crystal, system, functional, remark, energy relative to the monoclinic film [meV per formula unit]
"Pca2₁ HfO2 with 6.25% Al on cation sites, compensated by vacancies on 1.56% of O sites", "clamped to the polar phase's (001) plane at +3% biaxial strain, in its own lowest orientation, one quasi-random Hf30Al2O63 cell", r2SCAN, not checked against measurements, 86.4
antipolar Pbca phase of Hf0.5Zr0.5O2 with 6.25% Ge substitution on the cation sublattice, "clamped to the polar phase's (001) plane at +3% biaxial strain, in its own lowest orientation, one quasi-random Hf15Zr15Ge2O64 cell", r2SCAN, not checked against measurements, 147.0
antipolar orthorhombic (Pbca) Hf0.5Zr0.5O2 with Si on 6.25% of the cation sites, "clamped to the polar phase's (001) plane at +2% biaxial strain, in its own lowest orientation, one quasi-random Hf15Zr15Si2O64 cell", HSE06 on r2SCAN+rVV10 geometries, not checked against measurements, 127.6
antipolar Pbca phase of ZrO2 with 6.25% Si substitution on the cation sublattice, "clamped to the polar phase's (001) plane at +2% biaxial strain, in its own lowest orientation, one quasi-random Zr30Si2O64 cell", r2SCAN+rVV10, not checked against measurements, 89.3